DFT results

According to PET-OMat-S (machine-learned potential), Nb1 S4 V1 in P2/m has a wavenumber of the lowest-lying optical phonon at the Brillouin zone centre (negative if imaginary) of 105.1 cm^-1.